Task: estimate the r2SCAN molecular dynamics result for the recoil ejection of TiO2 from the surface of initially bare TiN(100), then modified (N replaced by 2 O: 1.4 per nm²) (kick along the outward normal to the group TiO2 as a whole with ligands that it shared with its neighbours, which has 4 Ti-N and 4 O-Ti bonds to the surface and whose Ti lies 1.65 Å below the highest atom, 0.71 nm² cell at 0 K, one trajectory after a recoil of 13.15 eV).
Answer: normal component of the TiO2 kinetic energy after 9.37 fs 11.93 eV, normal component of the TiO2 kinetic energy after 19.65 fs 9.42 eV, normal component of the TiO2 kinetic energy after 31.22 fs 6.88 eV, normal component of the TiO2 kinetic energy after 44.32 fs 4.96 eV, normal component of the TiO2 kinetic energy after 59.04 fs 3.85 eV and normal component of the TiO2 kinetic energy after 77.97 fs 2.76 eV